Simulation summary

We ran GGA-PBEsol on monoclinic GaAlS₃ (Cc, No. 9) and found that its mean electron mass is 0.30 m_e.
When AgRhS2 (R-3m) is calculated with GGA-PBEsol, the mean electron mass is 0.27 m_e.
We ran AM05 on tetragonal PbMgSSe (P-4m2, No. 115) and found that its mean electron mass is 0.48 m_e.
We ran r2SCAN+D3(BJ)-ATM on rhombohedral Mg₃Al₂O₆ (R3m, No. 160) and found that its mean electron mass is 0.37 m_e.
When AgTlS (P4/nmm) is calculated with r2SCAN+rVV10, the mean electron mass is 0.18 m_e.
We ran r²SCAN on Be2Mg3Se5 (R3m) (remark: doubtful) and found that its mean electron mass is 0.22 m_e.
We ran AM05 on cubic LiTiPdTl (F-43m, No. 216) and found that its mean electron mass is 1.75 m_e.
We ran r²SCAN on orthorhombic Cu₂SiSe₃ (Cmc2₁, No. 36) and found that its mean electron mass is 0.13 m_e.
When monoclinic InScGaY₂N₅ (Cm, No. 8) is calculated with GGA-PBEsol, the mean electron mass is 0.33 m_e.
When Cd2SiGeP4 (I-4) is calculated with r²SCAN, the mean electron mass is 0.26 m_e.
We ran LDA on Ca3MgSe4 (Imm2) and found that its mean electron mass is 0.26 m_e.
We ran HSE on orthorhombic LaSc₂AlN₄ (Pmmm, No. 47) and found that its mean electron mass is 0.30 m_e.
We ran WC on monoclinic TiGeP₂O (Cc, No. 9) (remark: doubtful: this method may have relaxed the cell to another structure than the given one) and found that its mean electron mass is 0.55 m_e.
We ran HISS on Mg4SnSe2Te3 (R3m) and found that its mean electron mass is 0.23 m_e.
We ran GGA-PBEsol on orthorhombic LuY₂N₃ (Imm2, No. 44) and found that its mean electron mass is 0.32 m_e.
When monoclinic La₃H₃I₂ClBr₃ (Cm, No. 8) is calculated with HSE06+D3(BJ), the mean electron mass is 0.71 m_e.
When RbLiNa2SeS (Imm2) is calculated with GGA-PBEsol, the mean electron mass is 0.27 m_e.
When tetragonal NaMg₄SbBi₂ (P4/mmm, No. 123) is calculated with r²SCAN (remark: doubtful), the mean electron mass is 0.37 m_e.
We ran TASK on Cs3Au2I (Immm) and found that its mean electron mass is 0.64 m_e.
When triclinic ordered Sn₀.₅Si₀.₂₅Ge₀.₂₅Se₂ (P-1, No. 2) is calculated with r2SCAN+D3(BJ), the mean electron mass is 0.44 m_e.
We ran r²SCAN on orthorhombic Y₂Se₂Te (Immm, No. 71) and found that its mean electron mass is 0.41 m_e.
We ran LDA on trigonal CaZrP₂O₈ (P-3m1, No. 164) and found that its mean electron mass is 0.67 m_e.
When triclinic Mg₂Zn₄Se₃S₂Te (P1, No. 1) is calculated with GGA-PBEsol, the mean electron mass is 0.14 m_e.
We ran r²SCAN on rhombohedral ordered Rb₀.₅K₀.₅Se₃At (R3, No. 146) and found that its mean electron mass is 0.62 m_e.